First-principles data

| Compound | System | Theory | Remark | Desorption energy of the etch product [eV] |
|---|---|---|---|---|
| CoCl$_{2}$(10$\bar{1}$4) facet | reaction Co(THF)* + 2 Cl* → Co vacancy + CoCl2(THF)(g) at a top Co atom (originally bonded to 5 Cl), surface area of 1.49 nm² per cell | RPBE//r2SCAN+rVV10 | not checked against measurements | 0.51 |
| fluorinated monoclinic HfO2(-111), with 18.3 F per nm² | reaction HfBr3* + F* → Hf vacancy + HfFBr3(g) at a top Hf atom (originally bonded to already come out onto the surface, 6.3 Å from its site, and has 6 F), in a rebuilt form of the surface, 1.31 nm² cell | ωB97M-V//r2SCAN+rVV10 | not checked against measurements; the surface has many rebuilt forms, and lower ones may exist; the surface is metastable, as it has a lower form | 3.03 |
| beta-ZrF$_{4}$ ($\bar{1}$11) | reaction Zr(py)2* + 4 F* → Zr vacancy + ZrF4(py)2(g) (py = pyridine) at a top Zr atom (originally bonded to 6 F), surface area of 1.80 nm² per cell | HSE06-D3(BJ)//r2SCAN+rVV10 | not checked against measurements; a state may be metastable | 2.65 |
| fluorinated α-Al2O3(0001), with 15.3 F per nm² | reaction AlBr2* + F* → Al vacancy + AlFBr2(g) at a top Al atom (originally bonded to 3 O and 3 F), 1.37 nm² cell | rev-vdW-DF2//r2SCAN+rVV10 | not checked against measurements; a state may be metastable | 1.36 |
| amorphous HfO$_{2}$ surface with an F coverage of 6.7 nm⁻² | reaction Hf(CH3)4* → Hf vacancy + Hf(CH3)4(g) at a top Hf atom (originally bonded to 5 F and 1 O), surface area of 1.19 nm² per cell | HSE06-D3(BJ)//r2SCAN+rVV10 | not checked against measurements; a state may be metastable; one patch of a glass that a learned potential made; the surface is metastable, as it has a lower form | 2.85 |
| bare β-Ga2O3(010) | reaction Ga(tfac)3* + 3 H* (on O) → Ga vacancy holding 3 H + Ga(tfac)3(g) (tfac = trifluoroacetylacetonate) at a top Ga atom (originally bonded to 3 O), 1.37 nm² cell | r2SCAN+rVV10 | not checked against measurements; a state may be metastable; crowded by its periodic images; the surface is metastable, as it has a lower form | 4.25 |
| MgF2(110) | reaction Mg(acac)* + F* → Mg vacancy + MgF(acac)(g) at a top Mg atom (originally bonded to 5 F), 1.58 nm² cell | RPBE//r2SCAN+rVV10 | not checked against measurements | 3.28 |
| a-AlF$_{3}$ | reaction Al(CH3)2* + F* → Al vacancy + AlF(CH3)2(g) at a top Al atom (originally bonded to 5 F), surface area of 1.39 nm² per cell | ωB97M-V//r2SCAN+rVV10 | not checked against measurements; a state may be metastable; one site of one small amorphous model | 3.04 |
| NiCl2(10-14) | reaction Ni(SCH3)* + Cl* → Ni vacancy + NiCl(SCH3)(g) at a top Ni atom (originally bonded to 5 Cl), 1.44 nm² cell | RPBE//r2SCAN+rVV10 | not checked against measurements | 1.39 |
| CuI(110) | reaction Cu(py)* + I* → Cu vacancy + CuI(py)(g) (py = pyridine) at a top Cu atom (originally bonded to 3 I), 1.52 nm² cell | ωB97M-V//r2SCAN+rVV10 | not checked against measurements; includes a rearrangement of the surface; the vacancy's form may be peculiar to r2SCAN+rVV10 | 3.08 |
| bare wz-ZnO(10$\bar{1}$0) | reaction Zn(Me2amd)2* + 2 H* (on O) → Zn vacancy holding 2 H + Zn(Me2amd)2(g) (Me2amd = N,N'-dimethylacetamidinate) at a top Zn atom (originally bonded to 3 O), surface area of 1.34 nm² per cell | r2SCAN+rVV10 | not checked against measurements; a state may be metastable; crowded by its periodic images | 4.20 |
| a-AlOF | reaction Al(CH3)* + 2 F* → Al vacancy + AlF2(CH3)(g) at a top Al atom (originally bonded to 4 F and 2 O), surface: rebuilt, cell area: 1.39 nm² | ωB97M-V//r2SCAN+rVV10 | not checked against measurements; one site of one small amorphous model | 5.00 |